Ga5Al2As4Sb3 (R3m) by SevenNet-0 (machine-learned potential) (remark: without LO-TO splitting) => highest-frequency Γ mode without LO–TO splitting 324 cm-1
cubic Sr₃AlO (Pm3̄m, #221) by DFT (r2SCAN) (remark: without LO-TO splitting) => highest-frequency Γ mode without LO–TO splitting 237 cm-1
TaAgPtZn (I-4m2) by PET-OMat-S (machine-learned potential) (remark: without LO-TO splitting) => highest-frequency Γ mode without LO–TO splitting 163 cm-1
orthorhombic Pb₃ZnSe₄ (Amm2, #38) by DFT (r2SCAN) (remark: without LO-TO splitting) => highest-frequency Γ mode without LO–TO splitting 173 cm-1
rhombohedral Cd₃ZnTe₄ (R3m, #160) by MACE-MPA-0 (machine-learned potential) (remark: without LO-TO splitting) => highest-frequency Γ mode without LO–TO splitting 168 cm-1
Co2Fe3 (C2/m), +2.4% biaxial strain in the (001) plane by DFT-PBEsol (remark: without LO-TO splitting) => highest-frequency Γ mode without LO–TO splitting 278 cm-1
hexagonal LiAlS₂ (P6₃/mmc, #194) by DFT-PBEsol (remark: without LO-TO splitting) => highest-frequency Γ mode without LO–TO splitting 660 cm-1
monoclinic In₂B₅N₄As₃ (Cm, #8) by MACE-MPA-0 (machine-learned potential) (remark: without LO-TO splitting) => highest-frequency Γ mode without LO–TO splitting 1105 cm-1
tetragonal MgBe₂ZnS₄ (P4̄2m, #111), +2% biaxial strain in the (001) plane, other dimensions held by SevenNet-0 (machine-learned potential) (remark: without LO-TO splitting) => highest-frequency Γ mode without LO–TO splitting 519 cm-1
RbKNaAs (P63mc) by DFT-PBEsol (remark: without LO-TO splitting) => highest-frequency Γ mode without LO–TO splitting 157 cm-1
InAlTe2 (I4/mcm) by PET-MAD-S 1.6 (machine-learned potential) (remark: without LO-TO splitting) => highest-frequency Γ mode without LO–TO splitting 348 cm-1
monoclinic PbMnBr₂I₂ (C2/m, #12), on the lattice of PbCdBr2I2 by HSE06+D3(BJ) (remark: without LO-TO splitting) => highest-frequency Γ mode without LO–TO splitting 164 cm-1
C49 ZrSi₂, -1.5% uniaxial strain along [100] by PET-OMat-S (machine-learned potential) (remark: without LO-TO splitting) => highest-frequency Γ mode without LO–TO splitting 428 cm-1
rhombohedral perovskite LaGaO₃ by DFT-PBEsol (remark: without LO-TO splitting) => highest-frequency Γ mode without LO–TO splitting 700 cm-1
Cr3PtN (Pm-3m) by hybrid DFT (HSE06) (remark: not the ground state; doubtful; without LO-TO splitting) => highest-frequency Γ mode without LO–TO splitting 722 cm-1
cubic BaCaAuAg (F4̄3m, #216) by HISS (remark: without LO-TO splitting) => highest-frequency Γ mode without LO–TO splitting 139 cm-1
monoclinic Ga₂Hf₂O₇ (C2/m, #12) by SevenNet-l3i5 (machine-learned potential) (remark: without LO-TO splitting) => highest-frequency Γ mode without LO–TO splitting 760 cm-1
tetragonal AuAg₂Zn (P4/mmm, #123), on the lattice of AuCu2Zn by DFT (r2SCAN) (remark: without LO-TO splitting) => highest-frequency Γ mode without LO–TO splitting 264 cm-1
rhombohedral CdBi₄Sb₄Se (R3m, #160), on the lattice of CdIn4Sb4Se by DFT (r2SCAN) (remark: without LO-TO splitting) => highest-frequency Γ mode without LO–TO splitting 164 cm-1
tetragonal TaIr (P4/mmm, #123), +1.5% uniaxial strain along [100], other dimensions held by DFT (r2SCAN) (remark: without LO-TO splitting) => highest-frequency Γ mode without LO–TO splitting 170 cm-1
hexagonal In₃AsO₄ (P6₃, #173) by DFT-PBEsol (remark: without LO-TO splitting) => highest-frequency Γ mode without LO–TO splitting 772 cm-1
rhombohedral AuIrS₂ (R3̄m, #166) by PET-OMAD-S+D3(BJ) (machine-learned potential) (remark: without LO-TO splitting) => highest-frequency Γ mode without LO–TO splitting 478 cm-1
tetragonal Li₄HfS₄ (I4̄2m, #121) by HSE12s (remark: without LO-TO splitting) => highest-frequency Γ mode without LO–TO splitting 451 cm-1
YCu2Al (R-3m) by PET-MAD-S 1.6 (machine-learned potential) (remark: without LO-TO splitting) => highest-frequency Γ mode without LO–TO splitting 313 cm-1